Computed values

| formula | space group | system | method | DOS within ~0.2 eV of EF [states/eV per atom] |
|---|---|---|---|---|
| Sn2Se3 | R-3c | (0001) surface, 9.7 Å film | DFT (PBEsol) | 0.660 |